tetragonal P42/nmc HfO₂ with In and Nb substituting 12.5% and 12.5% of the cations, respectively, no applied stress, one SQS realization with cell contents Hf₂₄In₄Nb₄O₆₄; r2SCAN+rVV10 (remark: this method missed its lab check; the tetragonal cell is distorted, and is tetragonal only on average); one third of the trace of the static dielectric tensor at fixed strain 43.3; minimum principal value of the static relative permittivity tensor at fixed strain 18.2; intermediate principal component of the static permittivity tensor (clamped) 50.5; largest principal static dielectric constant at fixed strain 61.2
substitutional Al at a lattice site 0.7 Å below the stepped Mo(321) surface; rev-vdW-DF2; height h of Al above the top atoms of the bare surface -0.55 Å; displacement Δr of Al from its nominal lattice site 0.20 Å; Al–Mo nearest-neighbour distance 2.73 Å; net Bader charge of Al 0.69 e; largest atomic displacement in the host lattice 0.09 Å
gas-phase DEA channel SiH₃(CF₃) + e⁻ → SiH₃⁻ + CF₃; PBE0-D3(BJ)//ωB97X-D3(BJ) (remark: not checked against measurements); thermochemical threshold at 0 K 2.09 eV
hcp Ru(0001) / one sheet of 2H-TaS2 / hcp Ru(0001) junction, stacking order bottom→top, 13:9:13 surface-cell matching, strains up to 1.3%, each layer's close-packed direction rotated by 14°, then 14°, relative to the one beneath, sheet aligned by its zigzag rows; r2SCAN+rVV10 (remark: an idealized interface); bottom Ru net Bader charge per unit interface area 2.2 e/nm²; net Bader charge per area of the 2H-TaS2 -4.4 e/nm²; σ_Bader(Ru, top) 2.2 e/nm²
4H-SiC, As_Si, 2a site, CN = 4 (C), d_avg = 1.88 Å; HSE06 + a hydrogenic model with r2SCAN's band mass (remark: the host's gap may be too narrow; this method missed its lab check); (+1/0) level relative to the valence band maximum 3.09 eV; donor ionization energy (+1/0) 0.05 eV; vs expt.: SiC (4H, P63mc): defect level below the conduction band = 127 meV (for As, donor, cubic site), defect level below the conduction band = 66.8 meV (for As, donor, hexagonal site)
diamond cubic Si (Fd-3m), interstitial Cd, charge +1, spin 1/2, about Td symmetry, nucleus: Si with 4 Si at 2.34 to 2.35 Å, 4.88 Å from the atom with the most spin, mean of 4 alike; DD-PBE0 on HSE06 geometries (remark: this charge is never the stable one; probably depends on the cell's size); local spin population from Voronoi analysis 0.040 electrons
MoSi₂, [11̄1] step on the (110) surface, C11b structure, unreconstructed, one layer high, from the vicinal (2 1 -1) surface with terraces 5.9 Å wide, lowest-energy edge termination in PBEsol at midway chemical potentials, whose least coordinated atom is Si with 5 neighbours, stoichiometric, mean over the Si atoms with 8 neighbours within 3.13 Å; PBEsol; outward relaxation perpendicular to the vicinal surface relative to the bulk-terminated position -0.04 Å; average relative bond-length change Δd/d_bulk -0.8 %
gaseous CoCp(CO)(SMe2); ωB97M-V//PBE0-D3(BJ) (remark: a ground state's spin is unsure); S–T gap (positive when the singlet is lower) 11.2 kJ mol⁻¹
tetragonal ZrO₂, Sn_Zr, using elemental reference phases for the atomic chemical potentials; r2SCAN with HSE06 band edges (remark: not checked against measurements); defect formation energy at mid-gap 6.11 eV; favoured charge state with the Fermi energy at the middle of the band gap 0.00 e
OH-terminated α-cristobalite SiO₂(101) with 4.9 single Si-OH groups per nm², band of the antisymmetric Si-O stretch of O bonded to two Si (one mode per cell) at the reacting site after the step O-H* + Si(nPr)Cl3 → O-SiCl3* + C3H8, in-plane cell area of 1.6 nm²; rev-vdW-DF2 (remark: the product may have lower forms); avg. bond length (stretching bonds) 1.628 Å
the fcc Cu(111) / CsCl-type IrAl(110) junction, listed from the bottom up, matched at 12:5 surface cells, strained by up to 1.7%, each crystal's close-packed rows turned from the last one's by 5°; r2SCAN + Landauer transport (remark: this method missed its lab check on sharp joins of pure metals; an idealized interface); specific resistance 5.20 fΩ m²; ⟨R⟩ for electrons impinging from the bottom Cu lead 87.7 %; R̄ for electrons incident from the upper IrAl 55.2 %; area-normalized Landauer conductance 0.1375 ×10¹⁵ S/m²
F in place of one Al atom in the top plane of the Al/Sc-terminated Al3Sc(111) surface, F relaxes off the site; BEEF-vdW on rescaled rev-vdW-DF2 geometries (remark: the same calculation in rev-vdW-DF2 missed its lab check on pure metals); energy to replace one aluminum atom with fluorine, referred to gaseous HF less half a molecule of H₂ and to solid aluminum -1.17 eV; solute segregation energy (zero at the corresponding site 4.9 Å deep, negative where this site is more stable) -2.22 eV
β-Ga₂O₃, N_O-Hᵢ, energetically preferred configuration in each charge state; DD-r2SCAN (remark: the pair may not be bound; not checked against measurements); P_min (q = +2, EF at VBM), lowest principal value of the elastic dipole tensor Pij (P > 0 for expansion) -4.0 eV; middle of the three eigenvalues of the elastic dipole P, charge state q = +2, Fermi level pinned at the VBM, P > 0 for expansion 8.3 eV; maximum principal elastic dipole, charge +2, EF − E_VBM = 0 (positive for expansion) 13.3 eV
aqueous cleavage of the Si-O bond of Si(C3H7)(OH)2-OSiH3 (a cluster model of a low-k film or a silane's monolayer) by water, pure water, 3 explicit water molecules added, via the associative pathway; ωB97M-V/SMD//B3LYP-D4 (remark: this method missed its lab check; in ωB97M-V/SMD it lies below a neighboring minimum, so is no barrier from that side); ΔG‡(TS1) relative to separated reactants (Si–O formation + 2 H transfers, 25 °C) 105.0 kJ mol⁻¹
Zr adatom on Al-terminated D023 Al3Zr(001), ideal bulk truncation, energetically most favorable termination; r2SCAN + transition-state theory with r2SCAN vibrations (remark: this method missed its lab check on pure metals' adatoms; its lowest form is Zr on Al's site plus Al adatom; uses lower magnetic states in which it wasn't relaxed; this ideal face wouldn't be stable in equilibrium); log10 of the defect diffusion coefficient in cm²/s at 300 °C -20.7; log10 of the surface diffusion coefficient for mass transport times layer thickness, δD_s in cm³/s, at 100 °C for the stoichiometric crystal -50.5; log10 of the surface diffusion coefficient for mass transport times layer thickness, δD_s in cm³/s, at 300 °C for the stoichiometric crystal -36.4; log10 of the surface diffusion coefficient for mass transport times layer thickness, δD_s in cm³/s, at 400 °C for the stoichiometric crystal -32.5
formation of the CF₃S⁺/H⁻ ion pair (cation rearranged) in electron collisions with free CF₃SH molecules, parent molecule: trifluoromethanethiol; PBE0-D3(BJ)//ωB97X-D3(BJ) (remark: not checked against measurements); thermochemical threshold at 0 K 12.52 eV